Computed values

With HSE, we obtain for interstitial carbon near the interface of nitridated SiO2 on 4H-polytype SiC(11-20) (0.9 Å into the 4H-SiC from interface 2, bonded to 1 O at charge +2, bonded to 1 N + 3 Si at charge -2) (remark: one site in one model; this method missed its lab check) an effective electron correlation energy, U_eff, of the defect in charge state 0 of 1.82 eV.